DFT results

the aqueous oxidation of the Si-Si bond of Si(SiH3)3-SiH3 (a cluster model of silicon) by H2O2 with F⁻, 3 further explicit waters, etchant at 1 mol/L, its parts already together, an alternative to the lowest path found, multistep oxidation
functional: r2SCAN-D4/SMD//B3LYP-D4
remark: this method missed its lab check
Gibbs free energy of activation ΔG‡ at 25 °C for the greatest climb from the reactants or any previously reached minimum: 64.4 kJ mol⁻¹